{"formula": "Li5Ni6O9", "sg": "P1", "xc": "r²SCAN+U", "cell volume per atom [A^3/atom]": 8.7}
{"formula": "ScAlO3", "sg": "R3c", "measured": "ScAlO3 (perovskite, Pnma): shear modulus 140 GPa (isotropic aggregate)", "xc": "r2SCAN meta-GGA", "modulus of rigidity (G) [GPa]": 110, "modulus of elasticity [GPa]": 277}